Simulation summary

LAK on r²SCAN geometries run on diamond (space group Fd-3m) doped with 0.781 at.% substitutional silicon on carbon sites (1.4×10²¹ atoms/cm³), periodic array of neutral dopants, at the undoped r2SCAN lattice, no spin-orbit coupling (remark: not checked against measurements) finished: shift with doping of the lowest-lying state of the split conduction band minimum (CBM) = -0.050 eV, lowest-sublevel spectral weight of the split conduction band minimum (CBM) = 62 %, shift of the second-lowest split CBM level upon doping = 0.018 eV, Bloch spectral weight of the next-to-lowest level of the split CB edge = 37 %
harmonic transition-state theory on optB88-vdW//rev-vdW-DF2 run on SiH3N(CH3)2(ads) → N(CH3)2(ads) + SiH3(ads) on TaSi2(10-12) (Si termination, Ta precoverage 17.7 nm⁻²), 1.53 nm² cell (remark: the same calculation in rev-vdW-DF2 missed its lab check on clean surfaces' barriers; an adsorbed state may be short-lived; it may split as it lands; the layer has a lower arrangement that the search missed; may be too fast, as any rise to the separated fragments isn't counted; further bonds break past the saddle) finished: log10 of the rate constant of the forward reaction in s⁻¹ at 200 °C = 11.0, log10 of the rate constant of the forward reaction in s⁻¹ at 300 °C = 11.4, log10 of the rate constant of the forward reaction in s⁻¹ at 400 °C = 11.7
r²SCAN+rVV10 run on hydroxylated m-HfO2(-111) (2.3 terminal OH and 2.3 μ-OH per nm²), band of the antisymmetric Hf-O stretch of OH bonded to two Hf (mixed with the Hf-F stretch of F bonded to Hf and W; one mode per cell) at the reacting site after the step O-H* + WF6 → O-WF5* + HF, 1.3 nm² cell (remark: other bonds also changed, which the equation doesn't show; the product may have lower forms) finished: mean length of the bonds involved in the stretch = 2.149 angstrom, interatomic force constant along the bond axis, from the Cartesian Hessian = 5.1 eV/Å²
LAK on r²SCAN geometries run on non-crystalline In–Ga–Zn oxide with [In]:[Ga]:[Zn] = 2:3:1, O atom (bonded to 4 In at 2.08 to 2.43 Å), defect-free, quenched sample 5 (remark: such values missed their lab check; a learned potential made the glass) finished: NQCC C_Q for ¹⁷O = 2.66 MHz
r2SCAN meta-GGA run on non-crystalline In–Ga–Zn oxide with [In]:[Ga]:[Zn] = 1:3:6, O atom (bonded to 2 Ga and 2 Zn; 3.42 Å from the defect) at interstitial H (charge +1; as a hydroxyl; nearest metals Zn at 2.3 Å, Ga at 2.5 Å, Ga at 2.6 Å, Zn at 2.7 Å and Ga at 3.1 Å) (remark: such values missed their lab check; a learned potential made the glass) finished: NQCC C_Q for ¹⁷O = -2.28 MHz, EFG asymmetry parameter η = 0.39
PBEsol ΔSCF on r²SCAN+rVV10 geometries run on surface-hydroxylated bixbyite-structured In2O3(111) bearing 3.4 bridge-bonded OH per nm², In atom (in C2H6InO3; bonded to 2 C, and to 2 O of the surface) of the adsorbed product of the step O-InMe2* + O3 → O-InMe(CH2-OOOH)* (earlier: InMe3 binds at O-H and loses Me as CH4), coverage 0.56 per nm² (remark: its lab check passed, but had no case like this; its calibration, in a metal, may not carry over; the product may have lower forms) finished: BE(In 3d5/2) relative to E_vac of the surface prior to adsorption (single-line experimental calibration) = 449.18 eV
r²SCAN+rVV10 on rev-vdW-DF2 geometries run on clean RuAl(110) surface, ordered monolayer of the carboxylic acid C5H10O2 (R-COOH → RCOO* + ½ H2, R = butyl), 3.19 molecules per nm², 2 per cell (remark: not checked against measurements; r2SCAN+rVV10's magnetism here may be an artefact) finished: energy of reaction per attached molecule starting from the unfunctionalised substrate and the gas (negative if downhill) = -1.70 eV, work function of the bare surface = 4.81 eV
r2SCAN meta-GGA run on niobium mononitride [P-6m2], Sb diffusion by exchange with a vacancy, on Nb's site, paired with a vacancy of Nb, rich limits set by the pure elements or spontaneous vacancies, ignoring other compounds (remark: this method missed its lab check; diffusion in real samples may be far faster) finished: Q with thermal equilibrium vacancies (Nb-rich limit) = 6.43 eV, Q with thermal equilibrium vacancies (N-rich limit) = 3.78 eV
HISS run on near-interfacial As vacancy in the Al2O3/InAs(001) heterostructure (In-terminated substrate), 8.2 Å into the InAs from interface 2, the lower cation-terminated (001) face of InAs against Al2O3, at a site bonded to 4 In (remark: one site in one model; one charge is only metastable; a charge may be bound only by the small cell; the same calculation in HSE06 missed its lab check) finished: E_t − E_v (-1/-2), InAs = 1.40 eV
rev-vdW-DF2 run on NiCl2 adsorbed on the Ni-precovered (22.4 nm⁻²), Al/Ni-terminated (110) surface of NiAl, 0.94 nm² cell (remark: this method missed its lab check on clean surfaces; the surface itself rearranges; the layer rearranges into a higher form than its reference, and a lower one may exist; an adsorbed state may be short-lived) finished: ΔE_ads (negative for stable adsorption) = -3.99 eV, coverage-induced change in adsorption energy from the clean surface (positive if weaker) = -0.90 eV
HSE06 on r²SCAN geometries run on non-crystalline In–Ga–Zn oxide with [In]:[Ga]:[Zn] = 5:1:3, In atom (with a share of the trapped electrons; neighbours O at 2.15, 2.26, 2.27, 2.31 and 2.49 Å; nearest metal Zn at 2.87 Å; 2.91 Å from the defect) at interstitial H (charge -1; as a hydroxyl; nearest metals Zn at 2.3 Å, Zn at 2.4 Å, In at 2.5 Å, Zn at 2.7 Å and Ga at 2.8 Å) (remark: such values missed their lab check, which had only other elements; a learned potential made the glass; the structure isn't a minimum in HSE06; it may ionize in a larger cell; metals trap two of the electrons, and in HSE06 such forms are almost never as stable as charge +1; includes a lasting rearrangement of the glass; the sign means little, as η is near 1) finished: ¹¹⁵In quadrupole coupling C_Q (eQV_zz/h) = -256 MHz, EFG asymmetry parameter η = 0.97
LAK on r²SCAN geometries run on amorphous indium gallium oxide with an atomic In:Ga ratio of 1:5, Ga atom (bonded to 4 O at 1.80 to 1.86 Å), defect-free, quenched sample 3 (remark: such values missed their lab check; a learned potential made the glass) finished: C_Q(⁷¹Ga) = 10.0 MHz
HSE06 hybrid DFT run on non-crystalline In–Ga–Zn oxide with [In]:[Ga]:[Zn] = 3:2:1, O vacancy holding one H (charge 0; as H on metal; the missing O was bonded to 2 In, 1 Ga and 1 Zn; nearest metals Zn at 1.9 Å, Ga at 2.0 Å, In at 2.5 Å, In at 3.0 Å and In at 3.6 Å) (remark: not checked against measurements; a learned potential made the glass; it may ionize in a larger cell) finished: energy relative to the average of the two neighboring charge states (positive if this form is never stable) = 0.74 eV
DD-r²SCAN run on α-quartz SiO2 [P3221], Mg on Si's site next to Mg on Si's site, in its lowest form at each charge (remark: depends on the cell's size; not checked against measurements) finished: P_min (q = 0), lowest principal value of the elastic dipole tensor P_ij (P > 0 for expansion) = -3.0 eV, middle principal value of the elastic dipole tensor P_ij at q = 0 (positive = expands the crystal) = 4.9 eV, largest principal value of the elastic dipole tensor in charge state 0 (positive for lattice expansion) = 12.7 eV
HSE06 hybrid DFT run on β-gallium(III) oxide, Li–Li defect pair (LiGa–LiGa), charge -1, spin 1/2, on the Ga site with 4 O at a mean 1.84 Å and the Ga site with 4 O at a mean 1.84 Å, about C2 symmetry, nucleus: Ga with 4 O at 1.83 to 1.86 Å, 1.84 Å from the atom with the most spin, mean of 2 alike finished: C_Q(⁶⁹Ga) = -15.0 MHz, EFG asymmetry parameter η = 0.56, site spin magnetisation (Voronoi-cell integration) = -0.004 electrons, s-projected spin magnetization within the atom's PAW sphere = -0.004 electrons, l = 1 component of the spin population in the atom's PAW sphere = -0.005 electrons, integrated d spin density inside the atomic PAW sphere = 0.004 electrons
LAK on r²SCAN geometries run on amorphous indium gallium oxide with an atomic In:Ga ratio of 1:1, O atom (bonded to 1 In and 2 Ga; 3.43 Å from the defect) at an O vacancy (charge 0; the missing O was bonded to 1 In and 2 Ga; nearest metals Ga at 1.5 Å, Ga at 1.7 Å, In at 2.3 Å, In at 3.5 Å and In at 3.6 Å) (remark: such values missed their lab check; a learned potential made the glass) finished: NQCC C_Q for ¹⁷O = -4.99 MHz
DD-r²SCAN run on cassiterite (SnO2), Re substituting for Sn, net spin 0 μB at charge +3 and 1 μB at charge +2 (remark: such barriers missed their lab check, and real ones can be far lower) finished: classical electron trapping barrier from configuration-coordinate potential energy curves, defect charge +3 before capture = 1.28 eV, Marcus-theory energy barrier to electron capture, initial charge +3 = 1.26 eV, E_b,p (classical, CC diagram, q = +2 before capture) = 0.01 eV, Marcus barrier height for hole trapping at the defect with charge +2 = 0.01 eV
PBEsol ΔSCF on r²SCAN+rVV10 geometries run on clean Ta(110), C atom (in CH3; bonded to 3 H, and to 3 Ta of the surface) of reacted Pt(MeCp)Me3 (split into C8H13Pt (on Ta) and CH3 (on Ta)), coverage 0.81 per nm² (remark: not checked against measurements; other products may be lower) finished: C 1s XPS chemical shift vs. C bonded to 3 H and Pt in gas-phase (MeCp)PtMe3 (adsorbate-free surface work function added) = -0.41 eV
LAK on r²SCAN geometries run on amorphous indium gallium oxide with an atomic In:Ga ratio of 3:1, Ga atom (bonded to 5 O; 2.40 Å from the defect) at an O vacancy holding two H (charge +2; as one H on metal and a hydroxyl; the missing O was bonded to 3 In and 1 Ga; nearest metals Ga at 2.0 Å, In at 2.1 Å, In at 2.2 Å, In at 2.4 Å and In at 3.6 Å) (remark: such values missed their lab check; a learned potential made the glass) finished: C_Q(⁷¹Ga) = 11.8 MHz
GGA-PBEsol run on H interface diffusion at the Cu(111) ∥ β-Si3N4(0001) CSL interface, matched at 9:1 surface cells, rotated by 0°, Si3N4 strained by -0.3% and -0.3% (remark: the same calculation in r2SCAN missed its lab check; an idealized interface) finished: interstitial H E_m ∥ [-101] = 0.70 eV, interstitial H E_m ∥ [1-21] = 0.70 eV
r²SCAN with semicore states run on amorphous gallium zinc oxide with an atomic Ga:Zn ratio of 5:1, Ga atom (bonded to 5 O at 1.88 to 2.02 Å) (the lower in coupling of 2 such), defect-free, quenched sample 8 (remark: such values missed their lab check; a learned potential made the glass) finished: C_Q(⁷¹Ga) = -17.8 MHz
HSE06 hybrid DFT run on O interstitial near the interface between HfO2/SiO2 and Si0.5Ge0.5(001) strained to Si, 0.8 Å into the amorphous SiO2 from interface 1, the upper (001) face of Si0.5Ge0.5 against SiO2, bonded to 2 Si at charge 0, bonded to 2 Si at charge -2 (remark: one site in one model; its rebonding leaves an atom further out short of a bond; not converged with the cell's size; this method missed its lab check) finished: E_t − E_v (0/-1), Si0.5Ge0.5 = 0.55 eV, E_CBM(Si0.5Ge0.5) − ε(0/-1) = 0.18 eV, thermodynamic transition level ε(0/-1) relative to the valence band maximum of amorphous SiO2 = 4.98 eV, E_c − E(0/-1), amorphous SiO2 = 2.49 eV, thermodynamic transition level ε(0/-1) relative to the valence band maximum of amorphous HfO2 = 4.26 eV, E_c − E(0/-1), amorphous HfO2 = 1.29 eV
LAK on r²SCAN geometries run on non-crystalline In–Ga–Zn oxide with [In]:[Ga]:[Zn] = 2:1:2, Ga atom (bonded to 5 O; 2.54 Å from the defect) at interstitial H (charge +1; as a hydroxyl; nearest metals Zn at 2.5 Å, Ga at 2.5 Å, Zn at 2.5 Å, In at 2.7 Å and In at 2.7 Å) (remark: such values missed their lab check; a learned potential made the glass; includes a lasting rearrangement of the glass) finished: C_Q(⁷¹Ga) = -21.0 MHz
r2SCAN meta-GGA run on magnesia [Fm-3m], H–Sc defect pair (H_i–Sc_Mg), charge 0, C3v symmetry finished: H–Sc bond length at the defect = 1.716 angstrom, net spin magnetic moment = 0 μ_B
HSE06 on r²SCAN+rVV10 geometries run on Si-substituted γ-InSe (R3m, 6.25% Si on the In site, 1.1×10²¹ cm⁻³), bulk layered crystal, periodic array of neutral dopants, site beside 3 Se and 1 In (in its layer's upper half, along z), at the undoped r2SCAN+rVV10 lattice, site symmetry 3m, no spin-orbit coupling (remark: not checked against measurements; another form is close in energy, and other methods may prefer it) finished: shift with doping of the lowest-lying state of the split conduction band minimum (CBM) = -0.432 eV, lowest-sublevel spectral weight of the split conduction band minimum (CBM) = 63 %, shift of the second-lowest split CBM level upon doping = 0.368 eV, Bloch spectral weight of the next-to-lowest level of the split CB edge = 33 %
r²SCAN+rVV10 run on InGaZnO4 glass, reaction Ga-O + CH3OH → Ga-OCH3 + H-O of one molecule with one Ga-O bond, at one 1.91 Å bond picked for a low transition state, with the attacked Ga bonded to 5 O, and the leaving O to 2 Ga and 1 In at angles of 104° and 105° to the bond, with the molecule beside it, before it reacts (remark: a learned potential made the glass; other bonds change too) finished: QTAIM charge of the attacked Ga center = 1.94 e, AIM charge on the departing oxygen atom = -1.29 e, net atomic charge of the molecule's O from Bader analysis = -1.22 e, q_Bader(transferred H) = 0.64 e
r²SCAN+rVV10//rev-vdW-DF2 run on HI adsorbed on Mo(110) precovered with 3.6 PF3 per nm², 1.12 nm² cell (remark: the same calculation in rev-vdW-DF2 missed its lab check on clean surfaces) finished: ΔE_ads (negative for stable adsorption) = -1.11 eV
r2SCAN meta-GGA run on hcp Ru (20-21)[1-210] symmetric tilt grain boundary containing Mn, one solute atom per 0.72 nm² (remark: not checked against measurements; the host has moments that may be an artifact) finished: free-surface segregation energy, ΔE_seg^FS, relative to substitutional solute in bulk Ru, for the lowest-energy site on either fracture surface (negative = segregation favored) = -0.90 eV
r²SCAN+rVV10 run on H2 (one molecule) on pristine free-standing single-layer 1H-MoS2, dissociated and chemisorbed (remark: one such state, which may not be the lowest) finished: Bader charge of the molecule's atoms together = -0.01 e, distance between the closest pair of molecule H and sheet S atoms = 1.37 angstrom, greatest distance by which a membrane atom is displaced = 0.36 angstrom, net spin moment = 0.00 μ_B
ωB97M-V//r²SCAN+rVV10 run on ZrO2(-111) (monoclinic phase, bare surface), ligand transfer O* + Htfac → O-H* + tfac* (tfac = trifluoroacetylacetonate), which hands tfac to a top Zr atom (originally bonded to 6 O), 1.33 nm² cell (remark: not checked against measurements) finished: adsorption energy E_ads prior to reaction, with negative values for exothermic adsorption = -1.54 eV, reaction energy with the separated reactants as the zero of energy = -2.69 eV, reaction energy from the separated reactants to the product, in the surface's lowest form found = -2.99 eV
r²SCAN+rVV10 run on Mg-Mo co-doped wurtzite GaN with 6.25% Mg and 2.08% Mo on the cation sites, stress-free, one quasi-random Ga44Mg3MoN48 cell, lowest unconstrained path found for polarization reversal in 48 formula units finished: transition-state cell volume normalized per cation site = 23.44 Å^3, c/a ratio at the transition state = 1.641, calculated E_gap (at the transition state) = 1.33 eV
HISS run on tetragonal germania, Fe at the Ge position (FeGe), net spin 2 μB at charge 0 and 3 μB at charge -1, in a metastable form at charge -1 (remark: a lower electronic state was found) finished: ΔQ (0/-1) = 1.31 amu^½ Å, max. atomic displacement, 0/-1 = 0.14 angstrom